Relaxed structures from a DFT study of Cr on Si's site at the perfect 60° dislocation in Si (Fd-3m)

They can include metastable forms and reference structures, such as a clean host or a free molecule. Learned potentials proposed many of the starting structures, and made any amorphous part.

The defect in the dipole's cell (CrSi575, charge +2, net moment 4 μB), relaxed in r2SCAN:
576
Lattice="18.2425 -18.9558 -1.0481 21.6862 18.9558 0.6063 0 0 15.3992" pbc="T T T"
Si 17.632 -2.762 -0.061
Si 23.818 -0.427 -0.13
Si 25.946 0.425 -0.103
Si 19.803 -16.2 -0.005
Si 15.386 -15.434 0.009
Si 22.093 -15.402 0.013
Si 20.044 -6.73 0.049
Si 15.477 -3.598 0
Si 22.105 -3.573 -0.023
Si 24.316 -2.76 0.008
Si 15.606 -13.087 0.109
Si 22.266 -13.034 0.065
Si 17.819 -12.259 0.071
Si 24.542 -12.272 0.111
Si 17.877 -9.898 0.095
Si 24.592 -9.877 0.11
Si 20.091 -9.094 0.076
Si 13.494 -6.838 0.134
Si 26.845 -6.655 0.135
Si 15.64 -5.953 0.077
Si 22.258 -5.937 0.054
Si 11.3 -3.173 0.136
Si 13.527 -9.158 0.158
Si 26.85 -9.08 0.175
Si 29.097 -5.764 0.201
Si 29.101 -3.309 0.161
Si 11.326 -9.893 0.324
Si 10.897 -0.924 0.327
Si 31.535 -2.631 0.35
Si 9.128 -6.144 0.465
Si 38.785 -0.426 0.501
Si 32.23 -0.322 0.452
Si 34.489 0.397 0.511
Si 6.914 -6.794 0.589
Si 9.147 -3.858 0.584
Si 34.817 2.749 0.635
Si 4.996 -2.739 0.75
Si 30.722 3.814 0.844
Si 32.996 6.756 0.854
Si 5.435 -0.404 0.963
Si 7.71 0.317 1.035
Si 1.134 0.411 0.963
Si 30.782 6.102 0.97
Si 8.399 2.625 1.133
Si 28.596 9.854 1.112
Si 10.849 3.292 1.347
Si 10.844 5.744 1.302
Si 26.469 6.74 1.269
Si 13.09 9.057 1.324
Si 26.413 9.077 1.27
Si 24.306 13.069 1.339
Si 29.051 0.838 1.427
Si 28.599 3.092 1.366
Si 17.685 5.909 1.445
Si 24.303 5.923 1.411
Si 13.1 6.631 1.37
Si 19.897 6.705 1.443
Si 19.841 9.07 1.406
Si 15.347 9.857 1.381
Si 22.052 9.876 1.378
Si 22.1 12.237 1.394
Si 15.392 12.253 1.375
Si 17.666 13.017 1.412
Si 24.464 15.422 1.415
Si 15.637 2.726 1.507
Si 17.85 3.544 1.531
Si 24.452 3.574 1.539
Si 17.831 15.387 1.457
Si 20.116 16.185 1.468
Si 22.307 2.736 1.58
Si 13.983 -0.452 1.675
Si 16.126 0.389 1.673
Si 20.535 -0.421 1.75
Si 22.71 0.394 1.775
Si 16.462 -16.233 1.919
Si 18.713 -15.403 1.916
Si 18.755 -3.572 1.883
Si 14.38 -2.803 1.918
Si 20.943 -2.769 1.88
Si 27.14 -0.337 1.861
Si 18.911 -13.043 1.987
Si 14.563 -12.264 2.046
Si 21.153 -12.245 1.988
Si 21.211 -9.876 2.002
Si 16.789 -9.101 2.025
Si 23.451 -9.09 2.025
Si 16.735 -6.746 2.004
Si 23.415 -6.712 1.992
Si 18.921 -5.933 1.965
Si 25.65 -5.902 2.037
Si 12.365 -3.904 2.041
Si 25.537 -3.521 1.966
Si 27.778 -2.639 2.03
Si 14.604 -9.927 2.08
Si 27.975 -9.925 2.119
Si 30.232 -6.626 2.147
Si 12.436 -6.186 2.11
Si 32.521 -5.884 2.247
Si 10.232 -9.161 2.285
Si 32.643 -3.496 2.28
Si 34.988 -2.762 2.341
Si 31.229 0.677 2.329
Si 10.23 -6.862 2.354
Si 35.498 -0.429 2.429
Si 37.759 0.378 2.443
Si 5.869 -5.963 2.534
Si 8.133 -2.945 2.541
Si 5.946 -3.636 2.643
Si 33.938 3.615 2.634
Si 31.742 2.934 2.701
Si 34.043 5.943 2.749
Si 10.852 -0.888 2.773
Si 2.184 -0.393 2.89
Si 4.471 0.41 2.929
Si 29.707 6.826 2.945
Si 8.572 -0.662 2.955
Si 4.941 2.748 2.989
Si 29.694 9.128 3.016
Si 7.293 3.469 3.059
Si 7.416 5.858 3.094
Si 27.541 6.048 3.226
Si 9.709 6.597 3.203
Si 11.965 9.897 3.231
Si 25.322 9.91 3.19
Si 25.354 12.244 3.239
Si 12.161 2.628 3.33
Si 14.294 5.876 3.317
Si 23.199 6.725 3.329
Si 16.487 9.067 3.316
Si 23.142 9.079 3.296
Si 18.726 9.855 3.331
Si 18.775 12.226 3.336
Si 21.015 13.027 3.328
Si 14.415 3.494 3.4
Si 27.625 3.73 3.366
Si 21.014 5.912 3.377
Si 16.531 6.687 3.358
Si 21.192 15.39 3.386
Si 23.433 16.223 3.363
Si 12.7 0.31 3.505
Si 18.998 2.745 3.488
Si 25.548 2.786 3.481
Si 21.18 3.552 3.481
Si 17.226 -0.423 3.643
Si 19.391 0.397 3.647
Si 23.898 -0.405 3.731
Si 19.787 -16.196 3.841
Si 15.487 -3.599 3.847
Si 22.106 -3.563 3.828
Si 11.226 -2.988 3.848
Si 17.639 -2.766 3.798
Si 26.054 0.471 3.762
Si 15.454 -15.436 3.875
Si 22.078 -15.396 3.86
Si 22.26 -13.03 3.915
Si 17.829 -12.256 3.923
Si 17.883 -9.894 3.945
Si 20.096 -9.091 3.926
Si 20.047 -6.724 3.896
Si 15.642 -5.955 3.933
Si 22.262 -5.931 3.903
Si 24.322 -2.751 3.86
Si 15.619 -13.08 3.954
Si 24.537 -12.27 3.959
Si 24.588 -9.878 3.96
Si 13.541 -9.181 4.038
Si 26.847 -9.083 4.024
Si 13.512 -6.87 4.039
Si 26.839 -6.66 3.983
Si 29.092 -5.775 4.046
Si 29.083 -3.327 4.002
Si 11.335 -9.904 4.179
Si 31.514 -2.659 4.195
Si 32.105 -0.335 4.246
Si 9.141 -6.087 4.304
Si 34.426 0.397 4.334
Si 6.926 -6.749 4.432
Si 9.142 -3.791 4.41
Si 38.798 -0.428 4.359
Si 34.92 2.728 4.523
Si 5.019 -2.74 4.611
Si 30.796 3.784 4.703
Si 33.01 6.744 4.709
Si 1.123 0.415 4.81
Si 30.797 6.081 4.829
Si 5.532 -0.415 4.851
Si 7.877 0.296 4.97
Si 8.43 2.631 4.993
Si 28.6 9.9 4.96
Si 26.419 6.875 5.105
Si 26.393 9.182 5.112
Si 10.862 3.3 5.205
Si 10.85 5.749 5.157
Si 13.103 6.634 5.221
Si 13.092 9.058 5.175
Si 15.349 9.856 5.232
Si 22.056 9.875 5.229
Si 15.396 12.249 5.227
Si 22.103 12.238 5.245
Si 24.313 13.061 5.188
Si 28.727 2.964 5.279
Si 17.686 5.907 5.301
Si 24.299 5.944 5.256
Si 19.9 6.703 5.3
Si 19.844 9.07 5.259
Si 17.669 13.014 5.263
Si 17.837 15.381 5.309
Si 24.479 15.419 5.271
Si 20.118 16.185 5.318
Si 15.633 2.729 5.366
Si 22.305 2.75 5.425
Si 17.857 3.54 5.402
Si 24.449 3.59 5.385
Si 13.854 -0.494 5.503
Si 16.026 0.38 5.515
Si 20.548 -0.416 5.587
Si 22.71 0.406 5.599
Si 18.762 -3.57 5.738
Si 20.948 -2.763 5.732
Si 27.239 -0.335 5.725
Si 16.483 -16.235 5.799
Si 18.727 -15.406 5.786
Si 18.912 -13.044 5.844
Si 21.154 -12.244 5.844
Si 23.415 -6.709 5.843
Si 18.933 -5.93 5.818
Si 12.295 -3.729 5.806
Si 25.541 -3.516 5.815
Si 14.386 -2.802 5.759
Si 14.588 -12.273 5.903
Si 14.628 -9.947 5.941
Si 21.211 -9.875 5.855
Si 16.8 -9.095 5.878
Si 23.451 -9.09 5.877
Si 16.747 -6.739 5.856
Si 12.392 -6.054 5.926
Si 25.651 -5.898 5.888
Si 27.791 -2.651 5.88
Si 27.974 -9.921 5.969
Si 30.232 -6.623 5.997
Si 10.243 -9.133 6.123
Si 32.522 -5.884 6.096
Si 32.644 -3.496 6.127
Si 10.226 -6.833 6.193
Si 34.988 -2.764 6.188
Si 31.373 0.644 6.227
Si 35.472 -0.428 6.256
Si 37.749 0.379 6.285
Si 5.885 -5.942 6.389
Si 8.194 -2.938 6.415
Si 29.092 0.881 6.394
Si 5.99 -3.615 6.506
Si 34.008 3.627 6.49
Si 31.83 2.933 6.553
Si 34.069 5.952 6.604
Si 2.163 -0.394 6.725
Si 4.431 0.418 6.74
Si 4.934 2.751 6.829
Si 29.715 6.864 6.776
Si 8.774 -0.713 6.912
Si 7.288 3.481 6.897
Si 7.413 5.867 6.939
Si 29.704 9.162 6.852
Si 27.579 3.914 7.044
Si 27.51 6.194 7.019
Si 9.707 6.603 7.052
Si 11.965 9.9 7.08
Si 25.324 9.934 7.066
Si 25.364 12.267 7.104
Si 12.159 2.6 7.188
Si 14.29 5.87 7.17
Si 21.03 5.916 7.235
Si 16.527 6.685 7.21
Si 23.214 6.73 7.188
Si 16.486 9.065 7.167
Si 23.15 9.087 7.152
Si 18.724 9.855 7.182
Si 18.774 12.224 7.188
Si 21.013 13.026 7.178
Si 21.186 15.388 7.236
Si 23.424 16.22 7.207
Si 25.59 2.794 7.299
Si 14.405 3.486 7.253
Si 12.763 0.288 7.429
Si 19.044 2.754 7.356
Si 21.245 3.56 7.364
Si 17.238 -0.41 7.466
Si 19.421 0.403 7.49
Si 17.638 -2.754 7.644
Si 23.834 -0.402 7.558
Si 25.973 0.441 7.557
Si 19.802 -16.202 7.704
Si 22.091 -15.403 7.718
Si 15.483 -3.589 7.704
Si 22.112 -3.559 7.679
Si 24.324 -2.74 7.707
Si 15.447 -15.438 7.751
Si 15.62 -13.086 7.82
Si 22.265 -13.034 7.768
Si 17.828 -12.254 7.778
Si 24.541 -12.272 7.812
Si 17.883 -9.893 7.8
Si 24.591 -9.877 7.812
Si 20.096 -9.087 7.78
Si 13.504 -6.825 7.834
Si 20.049 -6.722 7.751
Si 26.844 -6.652 7.834
Si 15.648 -5.943 7.779
Si 22.263 -5.926 7.756
Si 11.305 -3.163 7.836
Si 13.543 -9.143 7.858
Si 26.849 -9.078 7.875
Si 29.099 -5.766 7.898
Si 29.102 -3.313 7.853
Si 11.343 -9.87 8.021
Si 31.54 -2.646 8.048
Si 10.898 -0.916 8.027
Si 32.221 -0.338 8.148
Si 9.135 -6.127 8.166
Si 38.786 -0.426 8.216
Si 34.491 0.389 8.211
Si 6.918 -6.761 8.287
Si 9.151 -3.844 8.284
Si 4.997 -2.739 8.45
Si 34.909 2.727 8.408
Si 30.833 3.853 8.487
Si 33.024 6.781 8.548
Si 5.433 -0.404 8.663
Si 7.708 0.316 8.734
Si 1.136 0.408 8.671
Si 30.811 6.14 8.662
Si 29.051 0.937 8.842
Si 8.395 2.625 8.832
Si 28.602 9.895 8.809
Si 28.675 3.2 8.912
Si 10.844 3.292 9.046
Si 10.842 5.744 9.002
Si 26.442 6.865 8.983
Si 13.09 9.056 9.024
Si 26.402 9.174 8.983
Si 24.307 13.068 9.045
Si 17.688 5.912 9.148
Si 24.325 5.946 9.117
Si 13.099 6.632 9.069
Si 19.901 6.708 9.148
Si 19.843 9.073 9.109
Si 15.348 9.856 9.082
Si 22.054 9.879 9.081
Si 15.394 12.25 9.079
Si 22.101 12.24 9.095
Si 17.668 13.017 9.115
Si 24.465 15.421 9.119
Si 15.639 2.73 9.211
Si 17.853 3.547 9.241
Si 17.833 15.386 9.163
Si 20.118 16.186 9.173
Si 22.43 2.768 9.316
Si 24.619 3.606 9.278
Si 13.985 -0.446 9.378
Si 16.127 0.394 9.378
Si 20.581 -0.397 9.462
Si 27.218 -0.285 9.493
Si 22.772 0.421 9.49
Si 18.727 -15.403 9.638
Si 18.769 -3.559 9.586
Si 14.385 -2.794 9.621
Si 20.96 -2.749 9.584
Si 16.483 -16.238 9.662
Si 18.916 -13.041 9.694
Si 14.557 -12.264 9.75
Si 21.157 -12.239 9.692
Si 21.217 -9.869 9.704
Si 16.789 -9.097 9.729
Si 23.457 -9.079 9.726
Si 16.74 -6.741 9.707
Si 23.425 -6.697 9.692
Si 18.928 -5.922 9.668
Si 25.661 -5.881 9.736
Si 12.371 -3.891 9.743
Si 25.559 -3.491 9.661
Si 27.802 -2.607 9.717
Si 14.602 -9.927 9.784
Si 27.974 -9.924 9.818
Si 30.231 -6.626 9.847
Si 12.448 -6.171 9.81
Si 32.52 -5.885 9.95
Si 10.254 -9.127 9.98
Si 32.638 -3.498 9.985
Si 34.982 -2.764 10.046
Si 31.162 0.716 9.954
Si 10.244 -6.834 10.056
Si 35.471 -0.428 10.146
Si 5.869 -5.956 10.24
Si 8.133 -2.942 10.243
Si 37.745 0.378 10.154
Si 5.946 -3.631 10.347
Si 33.902 3.617 10.344
Si 31.686 2.953 10.405
Si 34.035 5.941 10.449
Si 10.85 -0.886 10.473
Si 2.187 -0.396 10.595
Si 4.474 0.408 10.632
Si 29.747 6.917 10.628
Si 8.571 -0.66 10.656
Si 4.944 2.746 10.691
Si 29.717 9.2 10.708
Si 7.294 3.467 10.759
Si 7.417 5.858 10.794
Si 27.573 6.192 10.892
Si 9.708 6.598 10.903
Si 11.964 9.898 10.93
Si 25.321 9.925 10.925
Si 12.155 2.629 11.027
Si 27.987 3.939 10.974
Si 14.292 5.876 11.016
Si 23.208 6.727 11.036
Si 16.486 9.068 11.017
Si 23.145 9.082 11
Si 18.725 9.856 11.032
Si 18.776 12.226 11.038
Si 25.353 12.255 10.959
Si 21.017 13.027 11.03
Si 14.407 3.495 11.097
Si 21.024 5.915 11.08
Si 16.529 6.688 11.058
Si 21.193 15.389 11.088
Si 23.436 16.221 11.068
Si 12.697 0.311 11.205
Si 19.025 2.747 11.183
Si 21.217 3.557 11.179
Si 17.235 -0.422 11.342
Si 19.404 0.399 11.347
Si 25.843 2.891 11.264
Si 24.008 -0.338 11.446
Si 15.486 -3.607 11.548
Si 22.141 -3.527 11.527
Si 11.224 -2.987 11.549
Si 17.638 -2.768 11.498
Si 26.217 0.538 11.46
Si 19.802 -16.197 11.552
Si 15.412 -15.434 11.589
Si 22.088 -15.395 11.565
Si 22.264 -13.029 11.616
Si 17.825 -12.253 11.624
Si 17.886 -9.889 11.646
Si 20.101 -9.079 11.626
Si 20.062 -6.708 11.596
Si 15.633 -5.967 11.634
Si 22.28 -5.904 11.603
Si 24.368 -2.705 11.562
Si 15.61 -13.08 11.657
Si 24.54 -12.267 11.659
Si 24.591 -9.875 11.659
Si 13.51 -9.209 11.737
Si 26.848 -9.079 11.723
Si 13.5 -6.89 11.739
Si 26.841 -6.654 11.683
Si 29.091 -5.77 11.744
Si 29.091 -3.322 11.69
Si 11.296 -9.945 11.873
Si 31.498 -2.646 11.888
Si 31.998 -0.3 11.922
Si 9.141 -6.086 12.007
Si 34.354 0.411 12.03
Si 6.926 -6.747 12.139
Si 9.141 -3.79 12.113
Si 38.795 -0.431 12.062
Si 34.854 2.741 12.244
Si 30.326 3.701 12.218
Si 5.021 -2.741 12.317
Si 32.944 6.688 12.399
Si 1.123 0.416 12.511
Si 30.717 5.998 12.501
Si 5.535 -0.417 12.554
Si 7.879 0.295 12.673
Si 8.432 2.63 12.693
Si 28.605 9.902 12.667
Cr 28.164 2.232 12.758
Si 26.456 6.833 12.848
Si 26.41 9.151 12.832
Si 10.861 3.3 12.905
Si 10.849 5.749 12.856
Si 13.102 6.635 12.92
Si 13.091 9.059 12.875
Si 15.347 9.857 12.933
Si 22.055 9.876 12.931
Si 15.394 12.25 12.929
Si 22.103 12.238 12.947
Si 24.313 13.063 12.904
Si 17.683 5.905 12.997
Si 24.317 5.944 12.958
Si 19.898 6.703 12.997
Si 19.842 9.07 12.958
Si 17.667 13.013 12.964
Si 17.834 15.38 13.011
Si 24.48 15.419 12.979
Si 20.116 16.183 13.02
Si 15.627 2.725 13.054
Si 22.362 2.757 13.107
Si 17.849 3.538 13.082
Si 24.524 3.595 13.094
Si 13.85 -0.5 13.198
Si 16.021 0.376 13.207
Si 20.575 -0.411 13.278
Si 22.745 0.414 13.296
Si 18.767 -3.57 13.435
Si 20.956 -2.76 13.429
Si 16.47 -16.234 13.491
Si 18.72 -15.404 13.481
Si 18.912 -13.043 13.541
Si 21.155 -12.242 13.541
Si 23.423 -6.702 13.542
Si 18.931 -5.931 13.516
Si 12.289 -3.741 13.504
Si 25.562 -3.501 13.519
Si 14.379 -2.811 13.457
Si 27.291 -0.312 13.506
Si 14.557 -12.285 13.598
Si 14.611 -9.957 13.638
Si 21.214 -9.872 13.553
Si 16.788 -9.102 13.575
Si 23.455 -9.084 13.574
Si 16.744 -6.745 13.554
Si 12.382 -6.069 13.625
Si 25.66 -5.889 13.59
Si 27.818 -2.641 13.576
Si 27.975 -9.919 13.668
Si 30.229 -6.618 13.697
Si 10.224 -9.162 13.823
Si 32.517 -5.873 13.794
Si 32.634 -3.481 13.824
Si 10.216 -6.856 13.892
Si 34.98 -2.758 13.884
Si 35.44 -0.418 13.94
Si 37.73 0.381 13.976
Si 31.32 0.654 13.95
Si 5.886 -5.95 14.097
Si 8.193 -2.941 14.118
Si 33.782 3.636 14.136
Si 5.989 -3.622 14.211
Si 31.512 2.974 14.159
Si 34.028 5.943 14.297
Si 2.166 -0.392 14.422
Si 4.434 0.42 14.44
Si 29.102 0.797 14.479
Si 4.943 2.751 14.53
Si 29.684 6.808 14.47
Si 8.773 -0.717 14.614
Si 7.295 3.482 14.599
Si 7.416 5.868 14.639
Si 29.689 9.115 14.552
Si 27.679 3.633 14.721
Si 27.54 5.968 14.71
Si 9.709 6.604 14.751
Si 23.149 9.082 14.849
Si 11.965 9.903 14.78
Si 25.335 9.907 14.777
Si 25.369 12.246 14.81
Si 12.159 2.596 14.886
Si 14.404 3.483 14.948
Si 14.289 5.868 14.867
Si 21.026 5.912 14.927
Si 16.525 6.683 14.906
Si 23.211 6.727 14.885
Si 16.484 9.064 14.866
Si 18.722 9.853 14.88
Si 18.773 12.222 14.887
Si 21.011 13.024 14.878
Si 21.185 15.385 14.934
Si 23.422 16.224 14.908
Si 19.022 2.746 15.026
Si 25.575 2.778 15.047
Si 21.215 3.552 15.02
Si 12.761 0.283 15.127
Si 17.23 -0.418 15.154
Si 19.412 0.397 15.171
